{"formula": "deprotonation of [Fe(OH)(H₂O)₅]²⁺ in water to give [Fe(OH)₂(H₂O)₄]⁺ and H⁺", "xc": "PBE0-D3(BJ)/SMD//B3LYP-D4 with no outer waters and a literature proton hydration energy", "remark": "the same calculation in ωB97M-V/SMD missed its lab check; the method's mean absolute error on like measurements is 4.1 log units", "pKa at 25 °C": 2.2}